First-principles data

At the PBEsol on r2SCAN geometries level, cobalt diffusion via vacancies in NbC [Fm-3m] (substituting for Nb, as a complex with a vacant Nb site) (remark: not checked against measurements; the ideal crystal is unstable in this method) shows an impurity–vacancy binding energy (positive if attractive) of 0.01 eV.
According to PBEsol on r2SCAN geometries, ruthenium diffusion via vacancies in HfN [Fm-3m] (substituting for Hf, as a complex with a vacant Hf site) (remark: not checked against measurements) has an impurity–vacancy binding energy (positive if attractive) of 0.00 eV.
According to optB86b-vdW on r2SCAN geometries, molybdenum diffusion via vacancies in TaSi2 [P6_222] (substituting for Ta, as a complex with a vacant Ta site) (remark: not checked against measurements) has an impurity–vacancy binding energy (positive if attractive) of 0.17 eV.
At the PBEsol on r2SCAN geometries level, iron diffusion via vacancies in NiAl [Pm-3m] (substituting for Ni, as a complex with a vacant Ni site) (remark: not checked against measurements) shows an impurity–vacancy binding energy (positive if attractive) of 0.03 eV.
According to r2SCAN, silver diffusion via vacancies in TiN [Fm-3m] (substituting for N, as a complex with a vacant N site) (remark: not checked against measurements) has an impurity–vacancy binding energy (positive if attractive) of 0.04 eV.
According to r2SCAN, copper diffusion via vacancies in Ti5Si3 [P6_3/mcm] (substituting for Ti, as a complex with a vacant Ti site) (remark: not checked against measurements) has an impurity–vacancy binding energy (positive if attractive) of 0.11 eV.
At the optB86b-vdW on r2SCAN geometries level, tin diffusion via vacancies in TiAl3 [I4/mmm] (substituting for Al, as a complex with a vacant Al site) (remark: not checked against measurements) shows an impurity–vacancy binding energy (positive if attractive) of 0.26 eV.
According to optB86b-vdW on r2SCAN geometries, molybdenum diffusion via vacancies in Ta2N [P-31m] (substituting for Ta, as a complex with a vacant Ta site) (remark: not checked against measurements) has an impurity–vacancy binding energy (positive if attractive) of 0.23 eV.
According to PBEsol on r2SCAN geometries, Rh migration by the vacancy mechanism in Al3Sc [Pm-3m] (on Al's site, paired with a vacancy of Al) (remark: not checked against measurements) has an impurity–vacancy binding energy (positive if attractive) of -0.12 eV.
At the optB86b-vdW on r2SCAN geometries level, platinum diffusion via vacancies in TaC [Fm-3m] (substituting for C, as a complex with a vacant C site) (remark: not checked against measurements) shows an impurity–vacancy binding energy (positive if attractive) of 0.13 eV.
At the optB86b-vdW on r2SCAN geometries level, tantalum diffusion via vacancies in Mo2N [I4_1/amd] (substituting for Mo, as a complex with a vacant Mo site) (remark: not checked against measurements; the host's order may not be its lowest; the perfect host can distort, which makes this less sure) shows an impurity–vacancy binding energy (positive if attractive) of 0.04 eV.
At the PBEsol on r2SCAN geometries level, Si migration by the vacancy mechanism in WC [P-6m2] (on W's site, paired with a vacancy of W) (remark: not checked against measurements) shows an impurity–vacancy binding energy (positive if attractive) of 0.69 eV.